Computed values

According to AM05, Ba2 Nb1 O6 Y1 [Fm3̄m] (remark: doubtful: it includes the strain energy of another functional's geometry) has a formation energy from the elements of -3.21 eV atom⁻¹.

At the DFT-HSE06 level, a 2D form of Al1 B2 N3 [P6₃/mcm] (1-layer slab) (remark: doubtful: it includes the strain energy of another functional's geometry) shows a formation energy from the elements of -1.13 eV atom⁻¹.

At the DFT-HSE06 level, chlorine-site sulfur (S_Cl) (site 2 of 2) in Ag1 Cl6 Li1 Pb2 [R3] (1/18 substitution) shows an a of 7.078 Å, a unit-cell edge length c of 18.64 Å, an average distance from the dopant site to its 4 nearest neighbors of 2.804 Å and a ΔV/V (per-atom volumes) of -0.239 %.

At the MACE-MPA-0 (machine-learned potential) level, Mg3 O4 Zn1 [Cm] shows a volume per atom of 12.2 Å3/atom.